Calculated properties

When interstitial H near the interface of HfO2/SiO2 on Si(001) (2.8 Å into the amorphous SiO2 from interface 3, the second interface of SiO2 with HfO2, bonded to 1 O at charge +1, bonded to 1 Si at charge -1) is calculated with HSE06 (remark: one site in one model; includes a wider rearrangement of the stack; its rebonding leaves an atom further out short of a bond; this method missed its lab check), the thermodynamic charge-state transition energy (+1/-1) from the top of the silicon valence band is 0.67 eV, the energy from the +1/-1 defect level up to the conduction band minimum of silicon is 0.46 eV, the E(+1/-1) − E_V, with E_V of amorphous HfO₂ is 3.88 eV, the E_C − E_t (+1/-1, a-HfO₂) is 1.67 eV, the E(+1/-1) − E_V, with E_V of amorphous SiO₂ is 4.48 eV and the E_C − E_t (+1/-1, a-SiO₂) is 2.99 eV.
We ran RPBE//r²SCAN+rVV10 on the reaction N-Zr(NMe2)3* + N2H4 → N-Zr(NMe2)2(NHNH2)* + HNMe2 (co-reactant's ligand exchange; following N-H* + Zr(NMe2)4 → N-Zr(NMe2)3* + HNMe2; the grafted Zr is bonded to one NH and one NH2 of the surface) on β-Si₃N₄(0001) surface with 6.0 NH₂/nm² and 6.0 NH/nm² (in-plane supercell area of 1.50 nm²) (remark: not checked against measurements; includes a rearrangement of the surface) and found that its pre-reaction adsorption energy (negative = energetically favorable) is -0.28 eV.